Computed values

compound & case & theory & remark & E$_{diss}$ at 0 K [eV] \\
\hline
gas-phase dissociation SnMe2I2⁻ → SnMeI2 + CH3⁻ & - & ωB97M-V//ωB97X-D3(BJ) & not checked against measurements & 4.31 \\
gas-phase dissociation SnHMe⁺ (rearranged) → SnMe⁺ + H & - & ωB97M-V//ωB97X-D3(BJ) & not checked against measurements & 2.18 \\
gas-phase dissociation InMe(NH3)⁻ (in loosely held pieces) → InMe⁻ + NH3 & - & ωB97M-V//ωB97X-D3(BJ) & not checked against measurements; the ion is at best metastable; a dipole-bound anion wouldn't show in this basis & 0.13 \\
the gas-phase dissociation 1-C4H8⁺ → CH3CH2CHCH + H⁺ & parent molecule: 1-butene & ωB97M-V//ωB97X-D3(BJ) & not checked against measurements & 8.88 \\
bond cleavage in isolated IrCl(NH$_{2}$)⁻ giving IrCl + NH$_{2}$⁻ & - & ωB97M-V//ωB97X-D3(BJ) & not checked against measurements & 4.97 \\
gas-phase dissociation GeMe3(CF3)⁺ → GeMe3⁺ + CF3 & - & ωB97M-V//ωB97X-D3(BJ) & not checked against measurements & 0.40 \\
gas-phase dissociation PdCp(allyl)⁺ → Pd(allyl) + Cp⁺ & - & ωB97M-V//ωB97X-D3(BJ) & not checked against measurements & 4.46 \\
gas-phase dissociation MoMeF5⁺ (rearranged) → MoMeF4⁺ + F & - & ωB97M-V//ωB97X-D3(BJ) & not checked against measurements; a ground state's spin is unsure & 4.15 \\
SiCl$_{2}$⁻ formation by gas-phase elimination of atomic I from SiCl$_{2}$I⁻ & - & ωB97M-V//ωB97X-D3(BJ) & not checked against measurements & 3.27 \\
gas-phase dissociation Hguan⁺ → guan⁺ (rearranged) + H & parent molecule: N,N'-diisopropyl-N'',N''-dimethylguanidine, guan: the neutral radical of the N,N'-diisopropyl-2-dimethylamidoguanidinato ligand & ωB97M-V//ωB97X-D3(BJ) & not checked against measurements & 2.42 \\
cleavage of free FeCl(CO)⁺ into FeCl and CO with the charge remaining on FeCl & - & ωB97M-V//ωB97X-D3(BJ) & not checked against measurements & 1.36 \\
the gas-phase dissociation MoO(Me-amd)2⁺ → MoO(Me-amd)⁺ + Me-amd & Me-amd: N,N'-dimethylacetamidinato & ωB97M-V//ωB97X-D3(BJ) & not checked against measurements & 5.17 \\
gas-phase O-loss channel [WO(OH)2]⁺ → [W(OH)2]⁺ + O & - & ωB97M-V//ωB97X-D3(BJ) & not checked against measurements & 6.63 \\
gas-phase reaction ReO$_{2}$Cl⁻ → ReOCl + O⁻ & - & ωB97M-V//ωB97X-D3(BJ) & not checked against measurements & 7.65 \\
gas-phase dissociation SiCpF⁺ → SiCp⁺ + F & - & ωB97M-V//ωB97X-D3(BJ) & not checked against measurements & 2.88 \\
reaction InOCl⁺(g) → InO(g) + Cl⁺(g) & - & ωB97M-V//ωB97X-D3(BJ) & not checked against measurements & 6.78 \\
gas-phase dissociation WMe6⁻ → WMe5⁻ + CH3 & - & ωB97M-V//ωB97X-D3(BJ) & not checked against measurements & 2.15 \\
gas-phase dissociation RuCpEt(CO)⁻ (rearranged) → RuCp(CO)⁻ + C2H5 & - & ωB97M-V//ωB97X-D3(BJ) & not checked against measurements & 2.56 \\
the gas-phase dissociation CaH⁺ → Ca + H⁺ & - & ωB97M-V//ωB97X-D3(BJ) & not checked against measurements & 9.59 \\
the gas-phase dissociation MoOF4⁺ → MoOF3⁺ + F & - & ωB97M-V//ωB97X-D3(BJ) & not checked against measurements & 0.24 \\
the gas-phase dissociation TaF(NH2)⁻ → Ta(NH2) + F⁻ & - & ωB97M-V//ωB97X-D3(BJ) & not checked against measurements; a ground state's spin is unsure & 3.91 \\
gas-phase dissociation GeCp2⁻ (rearranged) → GeCp⁻ (rearranged) + Cp & - & ωB97M-V//ωB97X-D3(BJ) & not checked against measurements & 2.30 \\
gas-phase dissociation RhMe3⁺ → RhMe2 + CH3⁺ & - & ωB97M-V//ωB97X-D3(BJ) & not checked against measurements & 4.21 \\
gas-phase dissociation GaMe3(OH2)⁺ → GaMe2(OH2)⁺ + CH3 & - & ωB97M-V//ωB97X-D3(BJ) & not checked against measurements & 0.43 \\
the gas-phase dissociation Rh(hfac)⁺ → Rh⁺ + hfac & hfac: hexafluoroacetylacetonato & ωB97M-V//ωB97X-D3(BJ) & not checked against measurements; an atom's spin-orbit lowering may be too small & 2.82 \\
gas-phase dissociation SiMeI3⁺ (rearranged) → SiI3⁺ + CH3 & - & ωB97M-V//ωB97X-D3(BJ) & not checked against measurements & 1.89 \\
gas-phase dissociation Ta(NEt)I3⁻ → TaI3⁻ + NEt & - & ωB97M-V//ωB97X-D3(BJ) & not checked against measurements; the double hybrid and the other functionals disagree & 5.96 \\
gas-phase dissociation AsH(SiH3)⁺ (rearranged) → AsH + SiH3⁺ & - & ωB97M-V//ωB97X-D3(BJ) & not checked against measurements & 2.56 \\
gas-phase dissociation SnH3Ph⁺ → SnH2Ph⁺ + H & - & ωB97M-V//ωB97X-D3(BJ) & not checked against measurements & 1.09 \\
gas-phase CO elimination from W(CO)$_{4}$⁻ yielding W(CO)$_{3}$⁻ & - & ωB97M-V//ωB97X-D3(BJ) & not checked against measurements & 1.99 \\
the gas-phase dissociation SiMe2(OH)2⁺ → SiMe(OH)2⁺ + CH3 & - & ωB97M-V//ωB97X-D3(BJ) & not checked against measurements & 0.75 \\
the gas-phase dissociation FeCpCl(CO)⁻ → FeCp(CO)⁻ + Cl & - & ωB97M-V//ωB97X-D3(BJ) & not checked against measurements; a ground state's spin is unsure; spin-contaminated & 4.57 \\